Simulation summary

With r2SCAN, we obtain for V_Ni^{0} in MgNiPt2 (P4/mmm) (calculated in a cell of 32 atoms) a mean outward shift of the defect site's first shell of neighbours of -0.014 Å and a largest shift of a host atom of 0.082 Å.

With r2SCAN, we obtain for a neutral Mg-on-Ru antisite in Mg3Y4Ru2 (P2/m) (36-atom cell) a mean outward shift of the defect site's first shell of neighbours of 0.140 Å and a largest shift of a host atom of 0.360 Å.

With r2SCAN, we obtain for V_C^{0} (site 3 of 3) in C3Hf3N2Ti2 (R3m) (calculated in a cell of 40 atoms) a mean outward shift of the defect site's first shell of neighbours of 0.081 Å and a largest shift of a host atom of 0.122 Å.

With r2SCAN, we obtain for a neutral In vacancy (site 3 of 3) in MgSc4In3 (Pmma) (32-atom cell) a mean outward shift of the defect site's first shell of neighbours of -0.046 Å and a largest shift of a host atom of 0.256 Å.

With r2SCAN, we obtain for V_Bi^{0} in Bi2O6Sr (P-31m) (calculated in a cell of 27 atoms) a mean outward shift of the defect site's first shell of neighbours of 0.010 Å and a largest shift of a host atom of 0.922 Å.

With HSE06, we obtain for V_Cl^{0} in ClHIK (Pm) (calculated in a cell of 32 atoms) a mean outward shift of the defect site's first shell of neighbours of -0.335 Å and a largest shift of a host atom of 0.615 Å.

Calculations on V_Ti^{0} in Ni6TiZn (P4/mmm) (calculated in a cell of 32 atoms) with r2SCAN yield a mean outward shift of the defect site's first shell of neighbours of -0.058 Å and a largest shift of a host atom of 0.079 Å.

With PBEsol, we obtain for V_Ge^{0} (site 2 of 4) in Ge4S2Se3Sn (R3m) (calculated in a cell of 40 atoms) a mean outward shift of the defect site's first shell of neighbours of 0.009 Å and a largest shift of a host atom of 0.318 Å.

With r2SCAN, we obtain for Ti_Sb^{0} (next to 2 Pd and 8 Ti) in PdSb5Ti10 (C2) (calculated in a cell of 32 atoms) a mean outward shift of the defect site's first shell of neighbours of -0.058 Å and a largest shift of a host atom of 0.098 Å.

With r2SCAN, we obtain for V_Y^{0} in GaIr3Y2 (P6_3/mmc) (calculated in a cell of 36 atoms) a mean outward shift of the defect site's first shell of neighbours of -0.048 Å and a largest shift of a host atom of 0.804 Å.

With PBEsol, we obtain for V_Mg^{0} in MgMnSi (P4/nmm) (calculated in a cell of 24 atoms) a mean outward shift of the defect site's first shell of neighbours of -0.004 Å and a largest shift of a host atom of 0.134 Å.

Calculations on Ca_Zn^{0} in Ca2O3Zn (Immm) (calculated in a cell of 30 atoms) with HSE06 yield a mean outward shift of the defect site's first shell of neighbours of 0.079 Å and a largest shift of a host atom of 0.215 Å.

Calculations on V_F^{0} (site 5 of 5) in F5Pd2 (P-1) (calculated in a cell of 28 atoms) with r2SCAN yield a mean outward shift of the defect site's first shell of neighbours of -0.097 Å and a largest shift of a host atom of 0.259 Å.

Calculations on V_As^{0} (site 1 of 3) in AlAs5Ga4 (I-4m2) (calculated in a cell of 50 atoms) with r2SCAN yield a mean outward shift of the defect site's first shell of neighbours of -0.258 Å and a largest shift of a host atom of 0.279 Å.

With r2SCAN, we obtain for a neutral Nb-on-Sn antisite in K2NbSnO6 (Fm-3m) (40-atom cell) a mean outward shift of the defect site's first shell of neighbours of -0.059 Å and a largest shift of a host atom of 0.059 Å.

With r2SCAN, we obtain for V_Au^{0} in Au2BaCaMg (I-4m2) (calculated in a cell of 25 atoms) a mean outward shift of the defect site's first shell of neighbours of 0.071 Å and a largest shift of a host atom of 0.225 Å.

Calculations on Sn_Ga^{0} in Ga2La5Sn (I4/mcm) (calculated in a cell of 32 atoms) with r2SCAN yield a mean outward shift of the defect site's first shell of neighbours of -0.010 Å and a largest shift of a host atom of 0.122 Å.

Calculations on V_Sc^{0} (5-fold site) in Sc5Se4 (I4/m) (calculated in a cell of 27 atoms) with r2SCAN yield a mean outward shift of the defect site's first shell of neighbours of 0.035 Å and a largest shift of a host atom of 0.095 Å.

With r2SCAN, we obtain for Pt_Al^{0} (next to 6 Al, 4 Cu and 2 Pt) in Al3Cu2Pt3 (P4mm) (calculated in a cell of 32 atoms) a mean outward shift of the defect site's first shell of neighbours of -0.005 Å and a largest shift of a host atom of 0.211 Å.

Calculations on V_Au^{0} in AuBa2IO2 (R-3m) (calculated in a cell of 24 atoms) with r2SCAN yield a mean outward shift of the defect site's first shell of neighbours of 0.188 Å and a largest shift of a host atom of 0.188 Å.

With r2SCAN, we obtain for V_Co^{0} (site 1 of 3) in Co3Ni5 (Pmm2) (calculated in a cell of 32 atoms) a mean outward shift of the defect site's first shell of neighbours of -0.024 Å and a largest shift of a host atom of 0.039 Å.

Calculations on V_N^{0} (site 2 of 3) in C3N6Sc2 (C2/m) (calculated in a cell of 33 atoms) with r2SCAN yield a mean outward shift of the defect site's first shell of neighbours of -0.280 Å and a largest shift of a host atom of 0.312 Å.

With r2SCAN, we obtain for V_Cd^{0} in Cd4F6O (P4_2/nmc) (calculated in a cell of 44 atoms) a mean outward shift of the defect site's first shell of neighbours of 0.208 Å and a largest shift of a host atom of 0.322 Å.

Calculations on a neutral Th vacancy in K2ThAu2Te4 (C2/m) (36-atom cell) with PBEsol yield a mean outward shift of the defect site's first shell of neighbours of -0.071 Å and a largest shift of a host atom of 0.329 Å.

Calculations on V_In^{0} in In3Pu (Pm-3m) (calculated in a cell of 32 atoms) with PBEsol yield a mean outward shift of the defect site's first shell of neighbours of -0.035 Å and a largest shift of a host atom of 0.060 Å.

Calculations on Cl_Br^{0} (site 2 of 3) in Br3ClOs (Cc) (calculated in a cell of 30 atoms) with r2SCAN+rVV10 yield a mean outward shift of the defect site's first shell of neighbours of -0.008 Å and a largest shift of a host atom of 0.025 Å.

Calculations on V_Au^{0} in Au2BaO2 (I4_1/amd) (calculated in a cell of 30 atoms) with r2SCAN yield a mean outward shift of the defect site's first shell of neighbours of 0.273 Å and a largest shift of a host atom of 0.614 Å.

Calculations on a neutral Co-on-Fe antisite (site 1 of 2) in Fe3Co4 (I4/mmm) (35-atom cell) with r2SCAN yield a mean outward shift of the defect site's first shell of neighbours of -0.006 Å and a largest shift of a host atom of 0.014 Å.

With HSE06, we obtain for V_Te^{0} (site 2 of 2) in Cd3S2Te (Cm) (calculated in a cell of 36 atoms) a mean outward shift of the defect site's first shell of neighbours of -0.110 Å and a largest shift of a host atom of 0.783 Å.

Calculations on S_Hf^{0} in Hf2NbS10Zr2 (P-3m1) (calculated in a cell of 45 atoms) with r2SCAN+D3(BJ) yield a mean outward shift of the defect site's first shell of neighbours of -0.071 Å and a largest shift of a host atom of 0.217 Å.

Calculations on V_Pd^{0} (site 3 of 4) in Ca2Pd9Zr (P4/mmm) (calculated in a cell of 24 atoms) with r2SCAN (remark: doubtful: the cell, or its vacuum, may be too small for this result) yield a mean outward shift of the defect site's first shell of neighbours of 0.009 Å and a largest shift of a host atom of 0.034 Å.

With r2SCAN, we obtain for V_In^{0} in InMgNSc2 (P4/mmm) (calculated in a cell of 30 atoms) a mean outward shift of the defect site's first shell of neighbours of 0.043 Å and a largest shift of a host atom of 0.057 Å.